Calculated properties

Cd2ZnSe3 (Cc) was studied in TASK, where its theoretical smallest vertical gap minus fundamental gap at the TASK level equals 0.00 eV.
Cu2AlBS4 (I-4) was studied in HSEsol, where its theoretical minimum direct band gap equals 2.90 eV, its density equals 3.82 g/cc and its energy above the convex hull of competing phases equals 12 meV/atom.
the (131) BW<sub>3</sub> surface (Cmcm) was studied in r2SCAN meta-GGA, where its specific surface energy equals 3.34 J/m^2.
Within perturbation theory (r²SCAN), chalcopyrite magnesium germanium diarsenide (temperature: 900, bands: hse06, carriers: electrons, doping: 19) is found to have an electronic contribution to the dielectric constant as entered in AMSET of 10.0.
Within r²SCAN+U+rVV10, alpha-copper(II) metavanadate (P-1) is found to have a density of 4.51 g/cc and an energy above the convex hull of competing phases of -18 meV/atom.
Within r2SCAN meta-GGA, the (10-1) pseudowollastonite-type strontium metagermanate surface (C2/c) is found to have a specific surface energy of 0.67 J/m^2.
Al<sub>3</sub>MgNi<sub>4</sub> (R-3m) was studied in r2SCAN meta-GGA, where its bulk elastic modulus equals 152 GPa.
Within DFT (PBEsol), GaSnTi<sub>4</sub> (P-6m2) is found to have a density of 6.30 g/cc, an energy above the convex hull of competing phases of 34 meV/atom and a DOS at the Fermi level of 1.11 per eV per atom.
Within r2SCAN meta-GGA, Mg<sub>4</sub>O<sub>5</sub>V (C2/m) is found to have a mean atomic volume of 9.4 Å³/atom.
ordered Hf<sub>2</sub>Cd<sub>0.5</sub>Zn<sub>0.5</sub> (Cmmm) was studied in r2SCAN meta-GGA, where its magnetic moment equals 0.00 μB per atom.
NaSb<sub>3</sub>Zn<sub>4</sub> (P6<sub>3</sub>/mmc) was studied in r²SCAN+rVV10, where its photon-energy span of the hyperbolic band equals 0.00 eV, its metric chroma (C*) equals 6, its L* colour parameter equals 72.2, its a* (CIE 1976 L*a*b*) equals -2, its CIELAB b* equals -6 and its flat-surface solar absorptance equals 59 %.
LiTiIrAl (F-43m) was studied in r2SCAN meta-GGA, where its theoretical bandgap equals 0.00 eV.
Within r²SCAN+rVV10, AgAlSe<sub>4</sub>Zn<sub>2</sub> (I-42m) is found to have a Fröhlich electron–LO-phonon coupling constant α for the conduction band of 0.38, a large electron polaron binding energy of 11.9 meV, a Fröhlich polaron mass for electrons of 0.151 m₀, a Fröhlich coupling constant for holes of 0.80, a Fröhlich polaron binding energy for holes of 25.16 meV and a mean longitudinal optical phonon energy ħω_LO of 31 meV.
Within r2SCAN meta-GGA, AlB<sub>2</sub>O<sub>6</sub>Sc (R-3) is found to have a mean atomic volume of 8.9 Å³/atom.
The (110) surface of Hf2Sb3Te (Pnnm) was studied in r²SCAN+rVV10, where its specific surface energy equals 0.69 J/m^2.
Within r²SCAN+rVV10, K<sub>2</sub>MnS<sub>2</sub> (Ibam) is found to have a shear modulus μ of 12 GPa and a Young's modulus of elasticity of 32 GPa.